1. alpha-Si3N4 (P31c), Bi on Si's site, on the 6c site with 4 N neighbours at a mean 1.74 Å: r2SCAN distance from the Bi atom to its nearest neighbour, N (charge 0) 2.21 Å, displacement of the Bi atom from the lattice site (charge 0) 1.88 Å, distance from the Bi atom to its nearest neighbour, N (charge -1) 2.17 Å, displacement of the Bi atom from the lattice site (charge -1) 1.85 Å, distance from the Bi atom to its nearest neighbour, N (charge -3) 2.24 Å, displacement of the Bi atom from the lattice site (charge -3) 1.96 Å
2. ordered Ga0.125Al0.875N (Cm), point defect Bi_Ga, ordered phase of the alloy: HSE06 distance from the Bi atom to its nearest neighbour, N (charge -1) 2.23 Å, displacement of the Bi atom from the lattice site (charge -1) 0.27 Å, distance from the Bi atom to its nearest neighbour, N (charge -2) 2.25 Å, displacement of the Bi atom from the lattice site (charge -2) 0.37 Å
3. wurtzite AlN (P63mc), Bi on Al's site: r2SCAN distance from the Bi atom to its nearest neighbour, N (charge -1) 2.25 Å, displacement of the Bi atom from the lattice site (charge -1) 0.27 Å, distance from the Bi atom to its nearest neighbour, N (charge -2) 2.27 Å, displacement of the Bi atom from the lattice site (charge -2) 0.40 Å